Computed values

formula  system  functional  remark  segregation energy from an interstitial site in bulk Ir (negative if bound) [eV]
B segregated at the Σ5 (310)[001] symmetric tilt grain boundary in fcc Ir  substituting for Ir 1.1 Å from the boundary plane, one solute atom per 0.94 nm²  r²SCAN  this method missed its lab check; the solute relaxes over 1 Å off that site  -0.28